Calculated properties

We ran r2SCAN+rVV10 on KSiTe₂ [#114] and found that its average surface energy γ_avg of the Wulff particle is 0.19 J/m2, its equilibrium morphology flatness is 1, its elongation of the equilibrium crystal shape is 1.63 and its E_form (5 nm NP) is -0.510 eV atom⁻¹.
We ran DFT-r2SCAN on A15 Ta and found that its average surface energy γ_avg of the Wulff particle is 2.68 J/m2, its equilibrium morphology flatness is 1, its elongation of the equilibrium crystal shape is 1, its equilibrium crystal shape (ECS) sphericity Ψ is 0.98 and its E_form (5 nm NP) is 0.395 eV atom⁻¹. Experiment gives Ta (bcc, Im-3m) a mean surface energy of 2.8 J/m².
We ran DFT-r2SCAN on AgIr₂P₂Br [#139] (face: (0 0 1)) and found that its average surface energy γ_avg of the Wulff particle is 0.37 J/m2, its surface area fraction of the dominant form on the equilibrium crystal shape is 76 %, its equilibrium morphology flatness is 6.24, its elongation of the equilibrium crystal shape is 1, its equilibrium crystal shape (ECS) sphericity Ψ is 0.56 and its E_form (5 nm NP) is -0.384 eV atom⁻¹.
When Mo₂Li₅NaTe₃Se₄ [#149] is calculated with r2SCAN+rVV10, the average surface energy γ_avg of the Wulff particle is 0.30 J/m2, the surface area fraction of the dominant form on the equilibrium crystal shape is 68 %, the equilibrium morphology flatness is 4.43, the elongation of the equilibrium crystal shape is 1 and the E_form (5 nm NP) is -0.852 eV atom⁻¹.